Computed values

| compound | space group | case | functional | remark | result |
|---|---|---|---|---|---|
| HgZn7S7Te | Pm | neutral Zn vacancy (site 1 of 7), 32-atom cell | DFT (LDA) | - | largest spin moment on one atom 0.000 μB |
| delafossite YCuO2 | R-3m, No. 166 | Rh dopant on a Cu site (Rh_Cu), x_Rh = 25% | PBEsol+U | doubtful: differences from other cells or methods may come from unequal k-meshes, smearings or other settings | largest spin moment on one atom 1.529 μB |
| rhombohedral KNbO3 | R3m, No. 160 | Ta dopant on a K site (Ta_K), 1-in-7 replacement | MS-PBEl | doubtful: differences from other cells or methods may come from unequal k-meshes, smearings or other settings | largest spin moment on one atom 0.605 μB |
| (100)-oriented HfVO4 surface | C2/m, No. 12 | t_film = 6.0 Å | DFT-HSE06 | - | largest spin moment on one atom 0.799 μB |
| MgCoCrS4 | Imma, No. 74 | - | PBEsol+U | - | largest spin moment on one atom 3.104 μB |
| (100)-oriented PuOBr surface | P4/nmm, No. 129 | t_film = 10.1 Å | DFT-PBEsol | - | largest spin moment on one atom 4.291 μB |
| fluorite-type AmO2 | - | - | MS-PBEl | - | largest spin moment on one atom 5.294 μB |
| Na2H2Ni3P2O10 | P-1, No. 2 | - | DFT (LDA) | - | largest spin moment on one atom 1.560 μB |
| MnCr2O8 | P-3 | sheet, 2 layers | r2SCAN+rVV10 | - | largest spin moment on one atom 2.518 μB |
| MgZnO2 | Pm | N substituting for O (site 2 of 6), 1 in 16 | DFT-r2SCAN | doubtful | largest spin moment on one atom 0.529 μB |
| NiSiO3 | C2/c | - | PBEsol+SOC | - | largest spin moment on one atom 1.610 μB; largest orbital moment on one atom, in size 0.152 μB |
| zircon-type TmCrO4 | - | - | N12-SX | doubtful: the run may have ended in a false, metastable or unconverged electronic or spin state | largest spin moment on one atom 2.001 μB |